First-principles data

According to ωB97X-D3(BJ), gaseous PtH(CH3O)(CH3)2(CO) (remark: a species has a lower, rearranged form) has a dipole moment of 2.14 D.
At the ωB97X-D3(BJ) level, gaseous WO(N(CH3)2)(SiH3O)Cl2 shows a dipole moment of 4.27 D.
At the rev-vdW-DF2 level, gaseous Y(C14H26NO2)3 (C14H26NO2 has SMILES COCCN=C(C=C([O-])C(C)(C)C)C(C)(C)C) (corresponding to a hypothetical crystal of space group P21/c with a primitive cell of 4 formula units, packed as in the Er analogue) shows a dipole moment of 3.00 D, a mean Y–O bond distance of 2.314 angstrom and a mean Y–N bond distance of 2.449 angstrom.
At the rev-vdW-DF2 level, gaseous Os(C18H30)(cod) (C18H30 has SMILES CCc1c(CC)c(CC)c(CC)c(CC)c1CC) (corresponding to a hypothetical crystal of space group P-1 with a primitive cell of 2 formula units, packed as in the Ru analogue) shows a dipole moment of 3.35 D and a mean Os–C bond distance of 2.220 angstrom.
At the ωB97X-D3(BJ) level, gaseous IrI(CO)4 shows a dipole moment of 3.29 D.
At the ωB97X-D3(BJ) level, gaseous In(OH)F2 shows a dipole moment of 2.15 D.
According to rev-vdW-DF2, gaseous Zr(CH2tBu)(C5H5)2(Me) (CH2tBu has SMILES CC(C)(C)[CH2-]) (from the crystal with space group Pbca, 8 formula units per primitive cell) has a dipole moment of 1.46 D and a mean Zr–C bond distance of 2.498 angstrom.
At the ωB97X-D3(BJ) level, gaseous MoOCp(CO)(NO) shows a dipole moment of 4.87 D.
According to ωB97X-D3(BJ), gaseous Ru(OH)F5 (remark: spin-contaminated) has a dipole moment of 4.08 D.
At the ωB97X-D3(BJ) level, gaseous Mo(CH3N(CH3)NH)F4 shows a dipole moment of 5.80 D.
According to ωB97X-D3(BJ), gaseous TaH2(SiH2Cl)Cp2 has a dipole moment of 5.22 D.
At the ωB97M-V without VV10//ωB97X-D3(BJ) level, gaseous Si(OMe)3(Me-amd) (name: (N,N'-dimethylacetamidinato)trimethoxysilane) shows a dipole moment of 2.65 D.
According to ωB97X-D3(BJ), gaseous Nb(SiClF2)(CH3)3Cl has a dipole moment of 3.75 D.
According to rev-vdW-DF2, gaseous Fe(C11H16O2)(CO)3 (C11H16O2 has SMILES CC(C)(C)C(=O)OC1=CC=CCC1) (from the solid, SG P21/c, 4 formula units in the primitive cell) has a dipole moment of 4.45 D and a mean Fe–C bond distance of 1.949 angstrom.